Simulation summary

With rev-vdW-DF2, we obtain for an adsorbed Al5 cluster on fully H-capped 4H-SiC(0001) (one Si–H bond per top-layer Si) (without surface reaction) (remark: the same calculation in r2SCAN+rVV10 missed its lab check; a larger cell may hold a lower, longer shape; rests on an intact structure that is metastable against reacting with the surface) an energy of the heaped or upright form less the flat-lying form of -0.10 eV. With r²SCAN, we obtain for an O atom (bonded to 1 In, 1 Ga and 1 Zn; 2.72 Å from the defect) at an O vacancy holding one H (charge -1; as H on metal; the missing O was bonded to 1 In and 2 Ga; nearest metals Ga at 1.9 Å, In at 2.0 Å, Ga at 2.7 Å, Zn at 3.1 Å and Zn at 3.3 Å) in amorphous InGaZnO_x (In/Ga/Zn molar ratio 2/1/1) (remark: not checked against measurements; a learned potential made the glass; it may ionize in a larger cell; metals trap two of the electrons, and in HSE06 such forms are almost never as stable as charge +1; without the cell's charged background, about 0.2 eV higher per unit of positive charge; with the core hole its sign may differ) an initial-state contribution to the O 1s binding energy shift from the average over O atoms in the defect-free film of -0.26 eV and an initial-state O 1s core-level binding energy shift relative to the same atom in the defect-free structure of 0.07 eV.